Simulation summary

SrAgAs (space group P63/mmc) was studied in DFT-r2SCAN, where its ρ equals 6.02 g/cc, its formation energy with respect to competing phases equals -64 meV/atom and its cohesive energy (E_coh) equals 3.43 eV per atom.
Within DFT-HSE06, MnZr7O16 (space group P1) is found to have a calculated energy band gap of 3.3 eV.